Calculations on trigonal TlPbVBr6 in P312, No. 149 with r2SCAN+U+rVV10 yield an electron effective mass of 5.20 electron masses.
With r2SCAN+rVV10, we obtain for orthorhombic BaAg2SiTe2S2 in Fmm2, No. 42 an electron effective mass of 0.34 electron masses.
With r2SCAN+rVV10, we obtain for monoclinic Ag2HgSnTe3S in Cm, No. 8 an electron effective mass of 0.12 electron masses.
With r2SCAN+rVV10, we obtain for monoclinic CsLiBeCl4 in P21/m, No. 11 an electron effective mass of 0.42 electron masses.